Q: What does HSE give for an H interstitial defect near the HfO₂–GaN(0001) interface (5.1 Å into GaN from interface 2, N face (000-1) of GaN against HfO₂, bonded to 1 N at charge +1 and to 3 Ga at charge -1) (remark: one site in one model; one charge is only metastable; this method missed its lab check; includes rebonding)?
A: The vertical charge transition level above the GaN VBM (charge 0 → +1) is 0.00 eV, the ionic relaxation energy in charge state +1 after a vertical transition from charge state 0 is 4.27 eV and the configuration coordinate displacement ΔQ for the +1/0 transition is 12.0 amu^½ Å.

Q: What does HSE give for vacant Ga site near the interface of pseudomorphic Al₀.₅Ga₀.₅N on GaN(0001) (1.6 Å into Al₀.₅Ga₀.₅N from interface 1, Ga-face (0001) GaN against Al₀.₅Ga₀.₅N, site bonded to 4 N) (remark: one site in one model; a metastable level; a broken-symmetry spin state; this method missed its lab check)?
A: The vertical charge transition level above the GaN VBM (charge +1 → 0) is 1.00 eV, the ionic relaxation energy in charge state 0 after a vertical transition from charge state +1 is 0.37 eV, the vertical charge transition level above the GaN VBM (charge 0 → +1) is 0.26 eV, the ionic relaxation energy in charge state +1 after a vertical transition from charge state 0 is 0.37 eV and the configuration coordinate displacement ΔQ for the +1/0 transition is 1.4 amu^½ Å.